Calculated properties

formula	symmetry	system	theory	remark	result	measured
Ba$_{3}$Zn$_{2}$As$_{4}$	C2/m, monoclinic	-	r2SCAN+rVV10	-	current spin polarisation (positive for majority spin) 0.00 %; root mean square Fermi velocity 3.18 10⁵ m/s; lowest plasma frequency ω$_{p}$ along any direction 0.23 eV; ρλ figure of merit 181.2 10⁻¹⁶ Ω m²; ρλ along the best axis 116.3 10⁻¹⁶ Ω m²; ω$_{p}$ (E ∥ a) 0.51 eV	-
HgCrTeO$_{6}$	C2/c, monoclinic	-	r²SCAN	-	calculated bandgap 1.0 eV	-
Mn$_{2}$InCr$_{3}$Se$_{8}$	R-3m, rhombohedral	-	r2SCAN, with HSE06's ε∞	-	static dielectric constant 12	-
Hf3AlC2 MAX phase	P63/mmc	-	r²SCAN	-	r2SCAN plasma frequency 3.69 eV; ρ(300 K) for 8 nm × 8 nm wire from r2SCAN 28.5 μΩ-cm; resistivity due to phonon scattering at 77 K, calculated with Ziman's formula 2.81 μΩ-cm; Drude momentum relaxation time at T = 300 K calculated with r²SCAN 17.7 fs; temperature coefficient of resistivity (TCR) due to electron-phonon scattering at 300 K, calculated with r2SCAN 0.392 % per K; ρ$_{max}$/ρ$_{min}$ over crystal directions in r2SCAN 4.84	-
Ba$_{2}$HfTiO$_{6}$	P4mm, tetragonal	-	HSE	-	calculated bandgap 4.0 eV	BaHf0.5Ti0.5O3 (alloy, amorphous): optical gap 4.6 eV (film, spectroscopic ellipsometry)
TaNb$_{4}$C$_{5}$	I4/m, tetragonal	-	r²SCAN	-	calculated bandgap 0.0 eV	-
Sc$_{2}$MoO$_{6}$	P321, trigonal	-	r2SCAN+U	-	calculated bandgap 2.8 eV	-
Mg$_{3}$Te$_{2}$Se	Cc, monoclinic	-	r2SCAN+rVV10	-	ΔH$_{f}$ -1.2 eV per atom	-
Ba2CuCr2F14	C2/c	-	r2SCAN+U	-	bulk modulus 40 GPa	-
Sc4ZrO	C2/c	(20-1) surface	r²SCAN	-	surface energy per unit area 1.4 J/m^2	-
Sc$_{3}$MgCd$_{4}$	P4/mmm, tetragonal	-	Meep, on r2SCAN	-	dense L/S contrast of the mask 92.9 %; mask's best-focus shift between two pitches 16.2 nm	-
CrCo$_{6}$Ga$_{5}$	Cmmm, orthorhombic	-	r²SCAN	-	ΔH$_{f}$ -0.1 eV per atom	-
Ca3Zn2P4	C2/m	-	r²SCAN	-	net magnetic moment μ 0.0 μ_B/atom	-
Mg$_{2}$CdO$_{3}$	P-3m1, trigonal	-	r2SCAN0	-	volume per atom 10 Å³ per atom	-
elpasolite Rb$_{2}$NaCuF$_{6}$	-	temperature: 300, mass of: Rb, mass: 39.1	Boltzmann equation in r2SCAN+U, with Rb's mass set to 39.1	without scattering by spins	κ$_{lat}$,b(300 K) from r²SCAN+U BTE calculations with the mass of one atomic species changed 2.48 W/m·K; r²SCAN+U Boltzmann transport lattice thermal conductivity κ$_{lat}$ along c at 300 K with one element assigned a different mass 2.48 W/m·K	-
MgCdSe$_{2}$	P-4m2, tetragonal	-	HSEsol	-	static dielectric constant 8	-
PbCr$_{2}$SeO$_{8}$	Cmmm, orthorhombic	-	r2SCAN+U	-	shear modulus G 99 GPa; E-modulus 254 GPa	-
Nb$_{2}$AlC MAX phase	-	-	G0W0 from r2SCAN	-	G0W0 electron lifetime at 2 eV 8.3 fs; hot-electron inelastic mean free path at 2 eV calculated with G0W0 3.2 nm; hot-electron inelastic mean free path at 5 eV calculated with G0W0 0.8 nm; τ$_{h}$ at 2 eV (G₀W₀) 9.0 fs; hole IMFP at 2 eV (G0W0) 2.7 nm	-
Ta$_{3}$AlC$_{2}$ MAX phase	-	-	rev-vdW-DF2	-	ΔH$_{f}$ -0.6 eV per atom	-
Pb$_{3}$WO$_{6}$	C2/c, monoclinic	-	r2SCAN+rVV10	-	calculated bandgap 2.8 eV	-
Ta3Nb2Ru	Imma	-	r²SCAN	-	volume per atom 17 Å³ per atom	-
ZnAlSbTe	Pmn21	-	DD-r2SCANH with spin-orbit coupling	-	DD-r2SCANH minimum direct gap minus fundamental gap 0.01 eV	-
(120) cation-ordered wurtzite Zn$_{3}$WN$_{4}$ surface	-	-	r2SCAN+rVV10	-	surface energy per unit area 1.3 J/m^2	-
(210) MgAlSi surface	Pnma, orthorhombic	-	r²SCAN	-	surface energy per unit area 0.7 J/m^2	-
NaV2O4	Pmmn	-	HSE	the magnetic order is undecided	highest magnetic moment on any atom 1.46 μ_B; magnetization 0.42 T; ferromagnetic stabilization energy relative to the lowest competing magnetic order 0.0 meV per magnetic atom	-
CaMg$_{5}$O$_{6}$	C2/m, monoclinic	temperature: 300, mass of: Ca, mass: 112.4	Boltzmann equation in r2SCAN, with Ca's mass set to 112.4	-	four-phonon scattering fraction for heat-carrying modes at 300 K from the Boltzmann transport equation with r2SCAN and an altered atomic mass for one element 6.2 %; κ-weighted median phonon MFP at 300 K with mass substitution on one element (Boltzmann transport, r2SCAN meta-GGA) 48.7 nm; κ$_{ph}$,a (300 K, r2SCAN BTE, modified mass for one atomic species) 9.81 W/m·K; κ$_{L}$ along b at 300 K (r2SCAN, phonon BTE, modified mass for one element) 8.81 W/m·K; κ$_{ph}$ ∥ c (300 K, phonon BTE, DFT-r2SCAN, modified mass for one element) 10.27 W/m·K	-
Nb$_{5}$Se$_{4}$	I4/m, tetragonal	-	r2SCAN+rVV10	-	volume per atom 19 Å³ per atom	-
LiGaO2	Pna21	gap: G0W0, wavelength: 589, thickness: 500	an independent-particle absorption spectrum (r2SCAN, shifted to G0W0's gap)	-	calculated offset of the absorption edge above E$_{g}$ 0.03 eV; refractive index n (λ = 589 nm) 1.69; birefringence at 589 nm 0.011	refractive index 1.7653 (single crystal, at 580 nm, greatest principal value)
Nd$_{3}$GaTe$_{2}$	Immm, orthorhombic	-	HSE	4f moments left out	net magnetic moment μ 0.0 μ_B/atom	-
ZnInAsTe	R3m, rhombohedral	-	r2SCAN+rVV10	-	ΔH$_{f}$ -0.4 eV per atom	-
Sn$_{3}$W(PO$_{4}$)$_{6}$	R3, rhombohedral	-	r2SCAN+rVV10	-	bulk modulus 60 GPa	-
BaAg$_{4}$Se$_{3}$	Cmcm, orthorhombic	-	phonons at Γ and the response to a field (r2SCAN+rVV10)	-	effective polar phonon energy 12 meV	-